Relaxed structures from a DFT study of the aqueous cleavage of the Mo-O bond of MoO2(OH)-OMoO2OH (a cluster model of MoO3) by OH⁻; no further explicit waters, hydrolysis

They can include metastable forms and fragments. Learned potentials proposed many of the starting structures.

The reactants' complex (3 H, 2 Mo and 8 O atoms, charge -1, singlet), relaxed in B3LYP-D4 in a continuum of water:
13
pbc="F F F"
O 1.47 -2.091 0.998
Mo 1.496 -0.395 1.198
O 2.638 0.003 2.403
O 1.991 0.421 -0.382
O -0.202 0.18 1.695
Mo -1.918 0.358 0.834
O -3.119 -0.522 1.714
O -2.366 2.029 0.784
O -1.821 -0.263 -0.792
O 0.443 -0.2 -2.347
H 1.443 0.182 -1.218
H -0.423 -0.198 -1.869
H 0.37 0.496 -3.018

The products' complex (3 H, 2 Mo and 8 O atoms, charge -1, singlet), relaxed in B3LYP-D4 in a continuum of water:
13
pbc="F F F"
O 2.808 -0.586 -2.36
Mo 1.531 -0.322 -1.229
O 0.154 -1.33 -1.622
O 2.14 -0.766 0.512
O 1.026 1.353 -1.254
Mo -1.529 0.327 1.184
O -2.842 0.595 2.233
O -0.168 -0.198 2.087
O -1.974 -0.969 -0.068
O -1.1 1.903 0.294
H 1.455 -0.626 1.206
H -1.215 -1.208 -0.691
H -0.286 1.828 -0.292
